Computed values

r2SCAN predicts that Bi2ClO4Tb in P4/mmm (remark: 4f levels left out) has a calculated band gap of 1.84 eV.